Simulation summary

Compound	System	Theory	Remark	Molecular adsorption energy (negative if bound) [eV]
amorphous HfO2 with 6.7 OH per nm²	HfCl4 adsorbed on a full inhibitor layer of butylamine (bound by BuNH2 + OH* → C4H10N* + H2O; 4.2 per nm²), 1.19 nm² cell	rev-vdW-DF2//r2SCAN+rVV10	not checked against measurements; it binds more strongly between the inhibitors; one patch of a glass that a learned potential made	-0.48